Computed values

crystal; space group; theory; remark; hole mass (harmonic mean over directions) [m_e]
KTO; Pm-3m; LAK; doubtful; 1.512